## CSi3 in No. 51
DFT (PBEsol) results
density of states within about 0.2 eV of the Fermi level: 0.147 states/eV per atom

## yttrium gallium nitride YGaN2 in No. 115
PBE0@PBE results
calculated band gap: 2.24 eV

## Ta4CN in No. 149
PET-OMat-S (machine-learned potential) results
remark: without LO-TO splitting
top optical phonon: 658 cm-1

## Bi6SSe4Te4, sheet
PBEsol0 results
calculated band gap: 1.86 eV

## Li2Be2GeS in No. 99
RPBE results
mean electron mass: 0.57 m_e

## Y3InN4 in R-3m, -2.4% uniaxial strain along [0001]
r2SCAN meta-GGA results
calculated band gap: 1.33 eV

## molybdenum niobium nitride MoNb5N6 in No. 65
DFT-LDA results
calculated band gap: 0.00 eV

## barium magnesium niobium oxide in No. 164, at 2.5 GPa
DFT (PBEsol) results
mean electron mass: 0.72 m_e

## Ge5Se4Te in No. 12, at 1 GPa
DFT-LDA results
volume: 22.1 Å³/atom

## HfSeTe, isolated sheet
DFT (PBE) results
electron affinity: 4.78 eV

## mercury monochloride in No. 221
r2SCAN+rVV10 results
density of states within about 0.2 eV of the Fermi level: 0.880 states/eV per atom
mean Fermi velocity: 3.948 10⁵ m/s
energy relative to the I4/mmm structure: 452.6 meV/atom

## In4Te2SeS in I-4m2, +4.5% biaxial strain in the (001) plane
DFT (PBEsol) results
density of states within about 0.2 eV of the Fermi level: 0.407 states/eV per atom
mean in-plane stress, positive in tension: 3.042 GPa

## titanium rhenium silicide TiReSi in No. 189, uniaxial strain ε = +3% along [0001]
SevenNet-l3i5 (machine-learned potential) results
remark: without LO-TO splitting
top optical phonon: 362 cm-1

## spinel mercury thiochromite
LDA (VWN) results
largest spin moment on one atom: 2.801 μB
measured: ordered moment = 2.71 μB (for Cr, 4.2 K)

## intermetallic AgInAu2Sn in No. 156, at 6 GPa
revPBE+SOC results
density of states within about 0.2 eV of the Fermi level: 0.307 states/eV per atom

## RuOCl2, isolated sheet, biaxial in-plane strain ε = -1%
DFT (PBE) results
mean distance to the nearest neighbour: 2.110 Å
height between the outermost atoms: 3.259 Å
shortest distance from Cl to its first shell of neighbours: 2.403 Å
longest distance from Cl to its first shell of neighbours: 2.403 Å